Computed values

When the ligand transfer F* + NbCl5 → Cl* + NbFCl4, which hands Cl to a top Hf atom (originally bonded to 5 F and 3 O) on fluorinated m-HfO2(-111) with 18.3 F/nm² (periodic surface cell, 1.31 nm² in area) is calculated with HSE06-D3(BJ)//r²SCAN+rVV10 (remark: not checked against measurements; the starting site has a lower form; the surface is metastable, as it has a lower form), the energy of the most strongly bound state found (relative to the separated reactants) is -1.37 eV.

When the ligand transfer F* + AlCl(CH3)2 → CH3* + AlFCl(CH3), which hands CH3 to a top Ga atom (originally bonded to 5 F) on GaF3(01-12) at its fivefold site (periodic surface cell, 2.01 nm² in area) is calculated with rev-vdW-DF2//r²SCAN+rVV10 (remark: not checked against measurements), the energy of the most strongly bound state found (relative to the separated reactants) is -2.92 eV and the reaction energy (from the most strongly bound state found to the separated products) is 2.37 eV.

We ran RPBE//r²SCAN+rVV10 on the ligand transfer F* + BBr3 → Br* + BFBr2, which hands Br to a top Li atom (originally bonded to 5 F) on LiF(100) (1.18 nm² cell) (remark: not checked against measurements) and found that its energy of the most strongly bound state found (relative to the separated reactants) is -0.08 eV and its reaction energy (from the most strongly bound state found to the separated products) is -0.06 eV.

When the ligand transfer F* + Zn(C2H5)2 → C2H5* + ZnF(C2H5), which hands C2H5 to a top Al atom (originally bonded to 4 F and 2 O) on amorphous AlOF (periodic surface cell, 1.39 nm² in area) is calculated with rev-vdW-DF2//r²SCAN+rVV10 (remark: not checked against measurements; one site of one small amorphous model; the starting site has a lower form), the energy of the most strongly bound state found (relative to the separated reactants) is -1.23 eV.

We ran ωB97M-V//r²SCAN+rVV10 on the ligand transfer F* + SiCl2(CH3)2 → Cl* + SiFCl(CH3)2, which hands Cl to a top In atom (originally bonded to 3 O and 3 F) on F-terminated bixbyite In2O3(111) (3.4 F nm⁻²) (periodic surface cell, 1.78 nm² in area) (remark: not checked against measurements) and found that its energy of the most strongly bound state found (relative to the separated reactants) is -2.04 eV and its reaction energy (from the most strongly bound state found to the separated products) is 0.95 eV.

We ran RPBE//r²SCAN+rVV10 on the ligand transfer F* + SiF3Cl → Cl* + SiF4, which hands Cl to a top Ga atom (originally bonded to 3 F and 2 O) on fluorinated β-Ga2O3(010), with 11.6 F per nm² (1.37 nm² cell) (remark: not checked against measurements; the surface is metastable, as it has a lower form) and found that its energy of the most strongly bound state found (relative to the separated reactants) is -0.16 eV.

We ran r²SCAN+rVV10 on the ligand transfer F* + TiCl4 → Cl* + TiFCl3, which hands Cl to a top Hf atom (originally bonded to 6 F) on amorphous HfF4 (periodic surface cell, 1.39 nm² in area) (remark: not checked against measurements; one site of one small amorphous model) and found that its energy of the most strongly bound state found (relative to the separated reactants) is -1.10 eV and its reaction energy (from the most strongly bound state found to the separated products) is 1.07 eV.

We ran r²SCAN+rVV10 on the ligand transfer F* + Zn(acac)2 → acac* + ZnF(acac), which hands acac to a top Zn atom (originally bonded to 4 F and 1 O) on (10-10) surface of fluorinated wurtzite-type ZnO, 11.9 F atoms/nm² (periodic surface cell, 1.34 nm² in area) (remark: not checked against measurements; the surface is metastable, as it has a lower form) and found that its energy of the most strongly bound state found (relative to the separated reactants) is -2.37 eV and its reaction energy (from the most strongly bound state found to the separated products) is 2.42 eV.

When the ligand transfer F* + HI → I* + HF, which hands I to a top Al atom (originally bonded to 5 F) on α-AlF3(01-12) (CN = 5 site) (periodic surface cell, 1.92 nm² in area) is calculated with HSE06-D3(BJ)//r²SCAN+rVV10 (remark: not checked against measurements), the energy of the most strongly bound state found (relative to the separated reactants) is -1.14 eV and the reaction energy (from the most strongly bound state found to the separated products) is 1.50 eV.

When the ligand transfer F* + Al(C2H5)3 → C2H5* + AlF(C2H5)2, which hands C2H5 to a top Zr atom (originally bonded to 6 F) on ZrF4(-111) in the β phase (periodic surface cell, 1.80 nm² in area) is calculated with ωB97M-V//r²SCAN+rVV10 (remark: not checked against measurements), the energy of the most strongly bound state found (relative to the separated reactants) is -1.65 eV and the reaction energy (from the most strongly bound state found to the separated products) is 1.80 eV.

When the ligand transfer F* + Hhfac → hfac* + HF, which hands hfac to a top Sn atom (originally bonded to 6 F) on SnF4(001) (1.65 nm² cell) is calculated with r²SCAN+rVV10 (remark: not checked against measurements), the energy of the most strongly bound state found (relative to the separated reactants) is -0.86 eV and the reaction energy (from the most strongly bound state found to the separated products) is 0.81 eV.

When the ligand transfer F* + BCl3 → Cl* + BFCl2, which hands Cl to a top Al atom (originally bonded to 2 O and 2 F) on fluorinated α-Al2O3(0001), θ(F) = 10.2 nm⁻² (periodic surface cell, 1.37 nm² in area) is calculated with RPBE//r²SCAN+rVV10 (remark: not checked against measurements; the starting site has a lower form), the energy of the most strongly bound state found (relative to the separated reactants) is 0.08 eV and the reaction energy (from the most strongly bound state found to the separated products) is -0.36 eV.